DFT results

MgCu4Sn in F-43m, Zn substituting for Sn, 1 in 4
functional: r²SCAN
unit-cell edge length a: 6.957 Å
doped-site bond distance d$_{avg}$, averaged over the 16 nearest neighbours: 2.874 Å
volume change per atom: -1.408 %

MnIrCl$_6$ in No. 5, 2D slab, 1L
functional: rev-vdW-DF2
cleavage energy E$_{cl}$: 0.22 J/m²